K2Zn(H2P2O7)2·2H2O [P-1] / hybrid DFT (HSE06) / calculated smallest direct band-gap energy E_g,dir: 7.17 eV / calculated band gap including spin-orbit coupling: 7.13 eV
GdDyZn2As2O2 [P4mm] / hybrid DFT (HSE06) (remark: 4f levels left out) / calculated band gap: 1.8 eV
orthorhombic Mg₂NiP [#38] / DFT (r2SCAN) / mean atomic volume: 16 Å³ per atom
triclinic GaPSe₃S [#1] / r2SCAN+rVV10 / hydrostatic pressure coefficient of the energy gap: -133 meV/GPa / calculated slope of E_g versus the natural logarithm of volume: 3.33 eV / calculated dE_g^dir/d ln V: 0.49 eV / bulk modulus (K): 25.1 GPa
monoclinic Ba₂CuAu₆Bi [#12] / DFT (r2SCAN) / first-neighbor distance r(Cu–Au): 2.56 Å / first-neighbor distance r(Au–Bi): 2.95 Å / first-neighbor distance r(Ba–Au): 3.34 Å
monoclinic Rb₃Ce₂UTe₆ [#12] / r2SCAN+rVV10 / first-neighbor distance r(U–Te): 3.19 Å / first-neighbor distance r(Ce–Te): 3.22 Å / first-neighbor distance r(Rb–Te): 3.64 Å
hexagonal MgCuBi [#186] / DFT (r2SCAN) / reflectivity at 450 nm: 61 % / reflectivity at 550 nm: 63 % / reflectivity at 633 nm: 54 % / reflectivity at 650 nm: 54 %
tetragonal Ba₂Pt₄InSb₃ [#115] / DFT (r2SCAN) / DOS at the Fermi level: 0.54 per eV per atom
PbSb2Po4 [R-3m] / r2SCAN+rVV10 / calculated band gap: 0.0 eV
monoclinic Cs₃ScNp₂Se₆ [#12] / r2SCAN+rVV10 / electron effective mass for density of states calculations: 0.68 m₀ / effective density of states at the conduction band edge at 300 K: 1.4e+19 per cm³ / gap to the next-higher conduction band in the same spin channel: 0.38 eV / energy separation to the opposite-spin conduction band minimum: 0.25 eV / hole eff. mass: 0.94 m₀ / hole DOS mass m_dh: 0.91 m₀
monoclinic K₃BiCl₆ [#14] / r2SCAN shifted to the HSE06 gap + spin-orbit coupling / long-wavelength refractive index: 1.78 / high-frequency relative permittivity: 3.17 / index of refraction n for 589 nm light: 1.84 / static electronic birefringence: 0.007 / birefringence Δn at 589 nm: 0.007 / Abbe number V_d: 18
SnSe [P21/m] / r2SCAN+rVV10 / E_f: -0.5 eV per atom [measured: SnSe (Pnma): formation enthalpy -21.7 kcal/mol, or -0.471 eV/atom (298 K, hot-zone calorimetry)]
orthorhombic HfCoSi [#63] / DFT (r2SCAN) / ε″ (interband, 0.5 eV): 29 / ε″ (interband, 0.75 eV): 37 / ε″ (interband, 1 eV): 29 / ε″ (interband, 1.25 eV): 25 / ε″ (interband, 1.5 eV): 23 / ε″ (interband, 2 eV): 18
tetragonal AgCd₂GaO₄ [#121] / DFT (r2SCAN) / bulk modulus: 104 GPa
tetragonal Pd₉Ga₂Sb [#123] / DFT (r2SCAN) / plasma frequency: 3.31 eV / root-mean-square Fermi velocity: 3.03 ×10⁵ m/s / λ × ρ_0: 15.7 ×10⁻¹⁶ Ω m² / ω_p,min: 3.17 eV / maximum plasma energy ħω_p: 3.37 eV / figure of merit ρλ along the optimal transport axis: 15.7 ×10⁻¹⁶ Ω m²
triclinic Y₁₃Mg₂ [#2] / DFT (r2SCAN) / elastic constant C11: 69.7 GPa / elastic constant C12: 25.8 GPa / elastic constant C13: 20.8 GPa / elastic constant C22: 77.2 GPa / elastic constant C23: 20.4 GPa / elastic constant C33: 77.6 GPa
U(BH4)4 [Cmcm] / r2SCAN+rVV10 / n(U 6d) per atom summed over filled states: 2.2 / occupied U 6d band centre relative to the VBM: -5.15 eV / n(U 5f) per atom summed over filled states: 2.9 / occupied U 5f band centre relative to the VBM: -0.85 eV / n(B 2p) per atom summed over filled states: 2.5 / occupied B 2p band centre relative to the VBM: -3.35 eV
orthorhombic ZrTi₁₂Sn₃ [#47] / DFT (r2SCAN) / average atomic basin volume of zirconium from Bader analysis: 22.4 Å3 / average atomic basin volume of titanium from Bader analysis: 15.3 Å3 / average atomic basin volume of tin from Bader analysis: 29.1 Å3
monoclinic SrSn₂Br₆·5H₂O [#15] / hybrid DFT (HSE06) / calculated smallest direct band-gap energy E_g,dir: 4.07 eV / calculated band gap including spin-orbit coupling: 3.97 eV / calculated direct band gap with SOC: 3.99 eV
hexagonal ScNi₃Ge₂ [#191] / DFT (r2SCAN) / DOS at the Fermi level: 0.57 per eV per atom
orthorhombic Hf₃Zr₂Mn [#65] / DFT (r2SCAN) / absolute value of the nuclear quadrupole coupling constant of manganese: 22.5 MHz / highest nuclear quadrupole resonance frequency of manganese: 6.73 MHz
monoclinic Ba₂IrS [#11] / r2SCAN+rVV10 / mean atomic volume: 31 Å³ per atom
RbBi2Br7 [P-1] / r2SCAN+rVV10 / electron band mass: 1.60 m₀
rhombohedral Sc₂CoZn₁₆ [#160] / DFT (r2SCAN) / mean atomic volume: 15 Å³ per atom
ZrIn [P4/mmm] / DFT (r2SCAN) / principal component of the electric field gradient at the zirconium site: 5.28 ×10²¹ V/m² / EFG asymmetry (Zr): 0.00 / absolute value of the nuclear quadrupole coupling constant of zirconium: 22.5 MHz / highest nuclear quadrupole resonance frequency of zirconium: 6.75 MHz / principal component of the electric field gradient at the indium site: -14.9 ×10²¹ V/m² / EFG asymmetry (In): 0.00
monoclinic C₁₃H₁₀BrN₃ [#4] / hybrid DFT (HSE06) / calculated smallest direct band-gap energy E_g,dir: 3.43 eV / calculated band gap including spin-orbit coupling: 3.21 eV
orthorhombic Mn₂Co₃Ge [#65] / DFT (r2SCAN) / elastic constant C44: 128 GPa / elastic constant C55: 142 GPa / elastic constant C66: 75.5 GPa
tetragonal La₂Pt₃InAl₄ [#115] / DFT (r2SCAN) / reflectivity at 450 nm: 50 % / reflectivity at 550 nm: 49 % / reflectivity at 633 nm: 53 % / reflectivity at 650 nm: 55 %
tetragonal Cu₂ZnSbS₄ [#121] / DFT (r2SCAN) / CIELAB lightness L*: 60 / a* coordinate in CIELAB color space: 3 / b* (CIELAB color): -1 / colour coordinate C* (CIELAB): 3
rhombohedral La₂MgPtO₆ [#148] / DFT (r2SCAN) / m_h (∥ ab): 2.6 m₀ / effective mass of holes in the c direction: 1.9 m₀
tetragonal BiOAt [#129] / r2SCAN+rVV10 / hull distance: 0.0 meV atom⁻¹ / mass density: 9.36 g/cm3 / formation energy E_f calculated with spin–orbit coupling (SOC): -0.797 eV per atom
monoclinic Ca₆PdAg₃ [#11] / DFT (r2SCAN) / DOS at the Fermi level: 0.59 per eV per atom